DFT results

Calculations on cleavage on the (10-11) plane of LiNbO3 (R3c) (LiNbO3-type structure, a corrugated cut whose sides interlock by 0.60 Å, with O outermost on both sides) with r²SCAN (remark: this cut was chosen for its relaxed work, and a flat one may break fewer bonds) yield a dangling-bond density of the as-cut surface of 32.1 per nm².
Calculations on cleavage along the (001) plane of elemental phosphorus (Cmce) (black-phosphorus-type structure, axes a < c < b, cut between atomic planes 0.76 Å apart) with r²SCAN+rVV10 yield a dangling-bond density of the as-cut surface of 5.7 per nm² and a constrained (uniaxial-strain) modulus M normal to the plane of 60 GPa.